According to r²SCAN+rVV10, a free-standing rock-salt (Fm-3m) MgO(110) slab with 10 cation layers (2×2 in-plane cell, uptake of 1 H2O per face per 50 Å²) (remark: not checked against measurements; sensitive to the arrangement of H) has an absolute vacuum-level difference between the two surfaces of 0.01 eV and an IE shift vs. bare film (from bulk E_v, avg. of both faces) of 0.02 eV.
According to r²SCAN+rVV10, the etch step (*Si)GeH2(OH) → *SiH + GeH(OH)(g) (GeH(OH) leaving) on H-terminated Si(111) (one H per surface Si atom) (supercell cross-section 1.15 nm²) has a transition-state shift in the cell's outward dipole moment, referenced to the surface before the step of 0.01 e Å, a Hirshfeld charge of the reacting Si in the TS of 0.05 e, a Hirshfeld charge of the reacting Ge in the TS of 0.23 e, a Hirshfeld charge of the reacting H in the TS of -0.07 e and a change in supercell dipole along the outward surface normal, from the pre-reaction surface to the post-reaction surface free of gaseous products of 0.17 e Å.
At the RPBE level, an isolated Cu adatom on two pseudomorphic Ni layers grown on Cu(111) (remark: not checked against measurements; the added element's arrangement is assumed) shows a minimum activation energy for surface diffusion by hopping of 0.065 eV.
According to rev-vdW-DF2, cyclo[CH2CHCHCHCHCH] adsorbed on Rh(111) has a smallest bond length between C of the adsorbate and Rh of the surface of 2.12 angstrom and a longest carbon-carbon bond length in the adsorbate of 1.51 angstrom.
According to ωB97M-V//ωB97X-D3(BJ), the gas-phase dissociative ionization e⁻ + GaF3(py) → GaF2(py)⁺ + F + 2 e⁻ (py: pyridine) (remark: not checked against measurements) has a thermodynamic threshold energy at 0 K of 12.02 eV.
At the RPBE-D3//r²SCAN+rVV10 level, isobutene adsorbed on α-cristobalite SiO2(101) with 4.9 single silanols per nm² (non-dissociative adsorption, θ = 0.61 nm⁻²) (remark: the same calculation in r2SCAN+rVV10 missed its lab check) shows an adsorption energy, defined as E(adsorbate/surface) − E(surface) − E(free adsorbate) of -0.51 eV.
According to PBE0-D3(BJ)//ωB97X-D3(BJ), the gas-phase dissociative ionization e⁻ + SiMe3(O2CH) → SiMe3⁺ + O2CH + 2 e⁻ (remark: not checked against measurements) has a thermodynamic threshold energy at 0 K of 11.33 eV.
According to r²SCAN+rVV10, the etch step (*Ge)SiCl3 + HCl(g) → *GeH + SiCl4(g) (HCl breaking the last Si-Ge back bond; once the site has reacted with 2 HCl) on Si0.5Ge0.5(100)(2×1) with two Cl per dimer (one on each atom) (four-coordinate Si site, Si-Cl = 2.03/2.03/2.04 Å and Si-Ge = 2.43 Å in the initial state, 2.43 Å bond dissociates, 1.22 nm² periodic cell) (remark: includes the strain of a crowded layer; may include the relief of strain in an etched pit; one random arrangement of the alloy; other bonds change too) has an interatomic distance between the newly bonded Ge and H atoms in the product of 1.53 angstrom.
At the PBEsol level, off-center Cl_Si in NiSi2 (Fm-3m) (remark: not checked against measurements; the real crystal may never be dilute in its defects) shows a formation energy above that of the most favorable Cl site, at the Ni-rich extreme where the formation energy of a native defect falls to zero of 0.00 eV, a formation energy above that of the most favorable Cl site, at the Si-rich extreme where the formation energy of a native defect falls to zero of 0.06 eV and an E_f − E_f,min for Cl sites at mid-range chemical potentials of 0.00 eV.
According to transition-state theory on optB88-vdW//r²SCAN+rVV10, the reaction [C5H7O2]* + HfCpCl3 → Cl* + [C5H7O2]Hf(C5H5)Cl2 (HfCpCl3 = trichloro(cyclopentadienyl)hafnium) at a full inhibitor layer of acetylacetone (enol) (bound by Hacac + NH2* → C5H7O2* + NH3; 3.4 per nm²) on amorphous Si3N4 with 4.3 NH2 and 4.3 NH per 100 Å² of surface (1.16 nm² slab cell, gas phase at 10 Pa) (remark: not checked against measurements; from a constrained structure, not a true saddle; its edge-sharing tetrahedra may be unusually reactive; one patch of a glass that a learned potential made; the final products' energy is unknown; the slab has a lower form; with estimated vibrations) has a lg(r_net / s⁻¹) per site, competing pathways excluded, T = 150 °C of -41.9, a lg(r_net / s⁻¹) per site, competing pathways excluded, T = 250 °C of -34.6 and a lg(r_net / s⁻¹) per site, competing pathways excluded, T = 350 °C of -29.7.
At the PBEsol ΔSCF on r²SCAN+rVV10 geometries level, a surface Zn atom (bonded to 3 O, and to F of the adsorbate; 1.6 Å below the adsorbate-free surface's top heavy atom) beside intact adsorbed WF6 on clean amorphous InGaZnO4 surface (adsorbed at a surface density of 0.86 × 10¹⁴ per cm²) (remark: its lab check passed, but had no case like this; one small patch, and a learned potential made the glass; partly dissociated, with a bond stretched by over 18%; a bond of the surface opens) shows a XPS chemical shift of Zn 2p3/2 from the substrate component of 0.43 eV.
According to r2SCAN, an O atom (bonded to 1 In and 3 Ga; 3.33 Å from the defect) at interstitial H (charge -1; as a hydroxyl; nearest metals Zn at 2.4 Å, Zn at 2.5 Å, Ga at 2.5 Å, Zn at 2.8 Å and In at 3.1 Å) in a-In–Ga–Zn–O with cation ratio In:Ga:Zn = 1:3:2 (remark: not checked against measurements; a learned potential made the glass; metals trap two of the electrons, and in HSE06 such forms are almost never as stable as charge +1; includes a lasting rearrangement of the glass; without the cell's charged background, about 0.2 eV higher per unit of positive charge; with the core hole its sign may differ) has an initial-state ΔBE(O 1s) vs. the O mean in the defect-free film of 0.12 eV and an initial-state O 1s core-level shift (CLS) from the same atom's binding energy in the pristine structure of -0.02 eV.
At the r²SCAN+rVV10 on rescaled PBEsol geometries level, the (223) surface plane of Al3Sc (L12 structure, unreconstructed, vicinal to (111), second lowest-energy edge termination in PBEsol at midway chemical potentials, whose least coordinated atom is Al with 7 neighbours, with 0.33 fewer Sc atoms per period than the crystal and its terraces would have) (remark: not checked against measurements) shows a γ_surf (chemical potentials midway between the pure elements' limits) of 1.7 J/m2.
At the optB88-vdW//rev-vdW-DF2 level, AlHF* → AlH* + F* on Mo(110) (remark: the same calculation in rev-vdW-DF2 missed its lab check) shows a forward activation barrier from the adsorbed reactant of 1.04 eV.
According to r²SCAN+rVV10, antimony-doped Hf0.5Zr0.5O2 in the polar Pca2_1 phase, Sb on 18.8% of cation sites with compensating V_O on 4.69% of O sites (stress-free, one Hf13Zr13Sb6O61 SQS, monodomain, 1 = long axis, 3 = polarization direction with fluorite as the nonpolar reference) (remark: not checked against measurements) has a stiffness matrix element C11 of 283 GPa, a stiffness matrix element C22 of 301 GPa, a stiffness matrix element C33 of 310 GPa, a stiffness matrix element C23 of 111 GPa, a stiffness matrix element C13 of 85 GPa and a stiffness matrix element C12 of 110 GPa.
At the r²SCAN+rVV10 level, Zr(Hf) substitutional point defect at the 180° domain wall with (010) wall plane in FE orthorhombic Pca2_1 HfO2 (with the tetragonal pattern reversed and the polar layers in register, which is locally Pbca, at -2% biaxial strain across the polar axis, charge 0, defect at (0, 0, 0) of the non-polar parent's cell, one defect per 52 Å² of wall) (remark: not checked against measurements) shows a domain-wall binding energy of the defect (positive = bound) of 0.002 eV and an absolute energy difference between the two domains of 0.000 eV.